First-principles data

[SG4] Ni3In2Se2 (R-3m), Te substituting for Se, 1 in 8: substitution energy = 0.7 eV